DFT results

We ran DFT (LDA) on a (010)-oriented surface of CoGa₂Mg [P2₁/c] (3.6 Å film) and found that its computed band gap is 0.00 eV. We ran hybrid DFT (HSE06) on the (001) surface of MgH2OCl2 [Pnma] (16.9 Å film) and found that its computed band gap is 3.32 eV. When CuBC₄N₄ (copper(I) tetracyanoborate) [P4̄3m] is calculated with SCAN+rVV10, the computed band gap is 3.49 eV. We ran WC on O₄VW [Pbcn] (remark: not the ground state) and found that its computed band gap is 0.00 eV. When HfSiTi [P4/nmm] is calculated with hybrid DFT (HSE06), the computed band gap is 0.00 eV. We ran DFT-PBEsol on Bi₄SeY₅ [I4/m] and found that its computed band gap is 0.00 eV. We ran v2-sregTM on the (11-20) surface of Y5N [R-3m] (6.9 Å film) and found that its computed band gap is 0.00 eV. We ran DFT (r2SCAN) on a (101̄0)-oriented surface of In₂MgRh₃ [P3̄m1] (15.5 Å film) and found that its computed band gap is 0.00 eV.